DFT results

Formula & System & Method & Remark & Isotropic ¹³C hyperfine coupling constant [MHz] & Dipolar part of the ¹³C hyperfine interaction, (A∥ − A_iso)/2 [MHz] & N↑ − N↓ in the atom's Voronoi cell [electrons] \\
\hline
4H-silicon carbide & As–Si defect pair (As_Si–Si_C), 4H polytype, charge 0, spin 1/2, on the hexagonal site of C and the quasi-cubic site of Si, about Cs symmetry, nucleus: C with 4 Si at 1.89 Å, 3.56 Å from the atom with the most spin, mean of 2 alike & DD-PBE0 on HSE06 geometries & this charge is never the stable one & 27.8 & 0.19 & 0.006 \\
diamond (carbon) & Zr on a lattice site (Zr_C), charge +1, spin 1/2, about Cs symmetry, nucleus: C with 4 C at 1.49 to 1.58 Å and 1 Zr at 2.54 Å, 1.49 Å from the atom with the most spin, mean of 2 alike & PBEsol on HSE06 geometries & - & -2.38 & 2.98 & 0.020 \\